Simulation summary

## double perovskite Ba₂CuWO₆
PBE results
remark: doubtful
largest spin moment on one atom: 0.580 μB

## GeSi2N4 (Pm), neutral Si vacancy (site 1 of 4), 28-atom cell
PBEsol results
remark: doubtful
largest spin moment on one atom: 0.659 μB

## K2ReI3Cl3 (Fmm2)
HSE06 results
largest spin moment on one atom: 2.671 μB

## ordered MnS₀.₅Se₀.₅ (P3m1), (112̄0) facet, 8.0 Å slab
PBEsol results
remark: not the ground state
largest spin moment on one atom: 4.086 μB

## CeAgZnAs₂ (P3m1)
r2SCAN results
largest spin moment on one atom: 0.955 μB

## In₂GaP₂As (Imm2), neutral arsenic interstitial, 30-atom host supercell
revPBE results
largest spin moment on one atom: 0.135 μB

## ordered AlP₀.₇₅As₀.₂₅ (R3m), neutral arsenic vacancy defect, 32-atom host supercell
r2SCAN results
largest spin moment on one atom: 0.063 μB

## hexagonal gadolinium oxide (P3̄m1), (0001) facet, 5.8 Å slab
r2SCAN results
largest spin moment on one atom: 6.750 μB